A 2D sheet of trigonal ordered AlSe$_{0.5}$S$_{0.5}$ (No. 164) (1L nanosheet) was studied in HSE06@PBE (remark: doubtful), where its E$_{vac}$ − E$_{CBM}$ equals 3.7 eV. Within GGA-PBEsol, a (11-20)-oriented surface of trigonal ordered Si$_{0.5}$Ge$_{0.25}$Sn$_{0.25}$ (No. 156) (hydrogen-terminated film, 8.1 Å thick) is found to have an E$_{vac}$ − E$_{CBM}$ of 3.4 eV.